HSE03 gives Sn3Ge4C (P3m1) (+1% uniaxial strain along [0001]) (remark: doubtful) an electronic density of states near the Fermi level (within about 0.2 eV) of 0.108 states/eV per atom.

DFT-PBEsol gives TiWS3Se (P3m1) an electronic density of states near the Fermi level (within about 0.2 eV) of 0.346 states/eV per atom.

LDA (VWN) gives CaZrP2 (R-3m) an electronic density of states near the Fermi level (within about 0.2 eV) of 0.164 states/eV per atom and a mean carrier speed at the Fermi energy of 6.042 10⁵ m/s.

HSE03 predicts that WTi (Fd-3m) has an electronic density of states near the Fermi level (within about 0.2 eV) of 1.162 states/eV per atom.

DFT-PBEsol predicts that LaSnO (P4/nmm) has an electronic density of states near the Fermi level (within about 0.2 eV) of 0.233 states/eV per atom, a ħω_p (directional average) of 4.448 eV, an intraband plasma frequency ωp (E ∥ ab) of 5.386 eV, an intraband plasma energy for polarisation parallel to the c axis of 1.160 eV, a bulk resistivity × MFP, directional mean of 24.23 10⁻¹⁶ Ω m² and an ab-plane ρ × λ of 17.07 10⁻¹⁶ Ω m².

DFT-HSE06 gives NbCu (P4/mmm) an electronic density of states near the Fermi level (within about 0.2 eV) of 0.744 states/eV per atom and a mean carrier speed at the Fermi energy of 5.446 10⁵ m/s.

mBEEF predicts that VMo (Pm-3m) has an electronic density of states near the Fermi level (within about 0.2 eV) of 0.644 states/eV per atom and a mean carrier speed at the Fermi energy of 7.057 10⁵ m/s.

r²SCAN+SOC predicts that AlPd2Ga (Cmcm) (on the lattice of MgPd2Ga) has an electronic density of states near the Fermi level (within about 0.2 eV) of 0.322 states/eV per atom.

DFT-r2SCAN predicts that MnFe2ZnN (P4/mmm) (+1% biaxial strain in the (110) plane) has an electronic density of states near the Fermi level (within about 0.2 eV) of 0.451 states/eV per atom, a spin polarisation near the Fermi level of -66.57 %, a largest local magnetic moment (spin contribution) of 3.260 μ_B, an elastic strain energy of 2.099 meV/atom and a mean in-plane stress σ∥ (positive = tensile) of 2.937 GPa.

DFT (LDA) predicts that TaW2 (Fd-3m) (on the lattice of TaV2) has an electronic density of states near the Fermi level (within about 0.2 eV) of 0.954 states/eV per atom.

DFT-HSE06 predicts that Hf2CN (Pmma) has an electronic density of states near the Fermi level (within about 0.2 eV) of 0.355 states/eV per atom.

rVV10 predicts that TaWSe2Te2 (P3m1) has an electronic density of states near the Fermi level (within about 0.2 eV) of 0.529 states/eV per atom.